Calculated properties

| Formula | Space group | Functional | ΔH_mix relative to SiS₂ (I4̄2d) and SiTe₂ (I4̄2d) [meV/atom] |
|---|---|---|---|
| Si2TeS3 | C2 | DFT (LDA) | 28.44 |